HfSiO4 [I41/amd], La on Hf's site next to Si on Hf's site, in its lowest form at each charge
functional: HSE06 hybrid DFT
remark: it may have changed its form; not checked against measurements
E_form(ε_biax = -2%) − E_form(ε_biax = 0), (001) plane, q = -1, EF = EV: 84 meV